{"formula": "MgZrAg", "sg": "P4/nmm", "xc": "r²SCAN-L", "remark": "doubtful: it includes the strain energy of another functional's geometry", "formation energy per atom [eV/atom]": -0.1}
{"formula": "MgIn₂GeN₄", "sg": "I4̄2m", "xc": "r²SCAN+D3(BJ)-ATM", "formation energy per atom [eV/atom]": -0.4}
{"formula": "InGa₃BAs₅", "sg": "R3m", "xc": "r2SCAN meta-GGA", "formation energy per atom [eV/atom]": -0.2}
{"formula": "RbKSeS", "sg": "P3m1", "xc": "DFT (PBEsol)", "formation energy per atom [eV/atom]": -0.9}
{"formula": "MgZnSSe", "sg": "P6₃mc", "xc": "DFT (PBEsol)", "formation energy per atom [eV/atom]": -1.0}
{"formula": "Zn₃Hg₃SeTe₅", "sg": "Pmm2", "xc": "OFR2", "remark": "doubtful: it includes the strain energy of another functional's geometry", "formation energy per atom [eV/atom]": -0.3}
{"formula": "ordered SrSe₀.₅Te₀.₅", "sg": "R3m", "xc": "r2SCAN meta-GGA", "formation energy per atom [eV/atom]": -2.1}
{"formula": "Zn3SSe2", "sg": "P31m", "xc": "HSE06 hybrid DFT", "formation energy per atom [eV/atom]": -0.9}